Simulation summary

La₄Ge₂Te [I4̄2d, tetragonal] was studied in r²SCAN, where its Curie Weiss temperature equals 136 K.

Np₂LaK₃Te₆ [C2/m, monoclinic] was studied in r2SCAN+rVV10, where its mean Bader basin volume (K) equals 22.5 Å³, its mean Bader basin volume (La) equals 23.7 Å³, its mean Bader basin volume (Np) equals 24.2 Å³ and its mean Bader basin volume (Te) equals 51.4 Å³.

Within r²SCAN, NpRb₄O₆ [R3̄c, rhombohedral] is found to have a hole mass (in the ab plane) of 30 m_e and a hole mass (along c) of 40 m_e.

NbCa₅N₄F₂ [Amm2, orthorhombic] was studied in r²SCAN, where its formation energy equals -1.9 eV/atom.

Within HSE06+SOC, conduction electrons in 4H-SiC [P6₃mc, hexagonal] is found to have a Seebeck coefficient at 300 K (doping 1e+20 per cm³) of -108 μV/K.

Within r²SCAN, PtBa₆S [R3̄, rhombohedral] is found to have a states at the Fermi level per eV per atom of its element (Ba 5d) of 0.37, a states at the Fermi level per eV per atom of its element (Pt 5d) of 0.045 and a states at the Fermi level per eV per atom of its element (S 3p) of 0.059.

C₄H₄Li₂O₆ [Cc, monoclinic] (at 300 kelvin) was studied in r2SCAN+rVV10, where its four phonon percent of heat carrying phonons scattering equals 12 and its tunnelling percent of conductivity equals 13.

PuAgO₄ [Cmmm, orthorhombic] was studied in HSE, where its calculated band gap equals 0.7 eV.